an isolated pair of neutral Al and Hf atoms, lowest electronic state found, relative to the separate atoms / scalar-relativistic CCSD(T) (remark: not checked against measurements; lacks spin-orbit coupling, which matters here) / energy relative to the separated atoms at R = 0.9 Å: 174.4 eV / energy relative to the separated atoms at R = 1 Å: 114.7 eV / energy relative to the separated atoms at R = 1.1 Å: 75.33 eV / energy relative to the separated atoms at R = 1.2 Å: 49.39 eV / energy relative to the separated atoms at R = 1.3 Å: 32.39 eV / energy relative to the separated atoms at R = 1.4 Å: 21.43 eV
an isolated pair of neutral Sc and As atoms, lowest electronic state found, relative to the separate atoms / scalar-relativistic LDA (remark: not checked against measurements) / energy relative to the separated atoms at R = 0.25 Å: 7572.0 eV / energy relative to the separated atoms at R = 0.3 Å: 4913.3 eV / energy relative to the separated atoms at R = 0.35 Å: 3375.1 eV / energy relative to the separated atoms at R = 0.4 Å: 2417.2 eV / energy relative to the separated atoms at R = 0.45 Å: 1713.6 eV / energy relative to the separated atoms at R = 0.5 Å: 1222.1 eV